Simulation summary

According to optB88-vdW on rev-vdW-DF2 geometries, an ordered monolayer of the carboxylic acid C7H5F9O2 (R-COOH → RCOO* + H*, R = 1H,1H,2H,2H-perfluorohexyl, H* on a surface anion) on Al₂O₃(0001) (α phase, clean surface) (remark: not checked against measurements; a small difference, which magnifies errors; at one density or more, includes a rearrangement of the surface) has a reaction energy ΔEr per molecule inserted into the monolayer (from 2.56 to 3.41 molecules/nm², negative if downhill) of -3.4 eV. At the r²SCAN level, a Zn atom (bonded to 4 O at 1.94 to 2.03 Å) in amorphous Ga-Zn-O with Ga:Zn = 1:2 (quenched structure 4, no defects) (remark: such values missed their lab check; a learned potential made the glass; the sign means little, as η is near 1) shows a ⁶⁷Zn quadrupolar coupling constant C_Q of 15.6 MHz and a quadrupolar asymmetry of 0.98. At the PBEsol level, diffusion of the pair of substitutional S and a vacancy on Si sites in bulk NiSi2 (remark: the same calculation in r2SCAN missed its lab check) shows a migration activation energy of 1.40 eV. According to r2SCAN ΔSCF on r2SCAN+rVV10 geometries, a C atom (in C4H10AlO; bonded to H, O and 2 C) of reacted AlMe2(OiPr) (split into C4H10AlO (on Ga and N) and CH3 (on Ga)) on bare GaN(10-10) (coverage 1.01 per nm²) (remark: its lab check passed, but had no case like this; other products may be lower) has a BE(C 1s) relative to E_vac of the surface prior to adsorption (single-line experimental calibration) of 291.63 eV.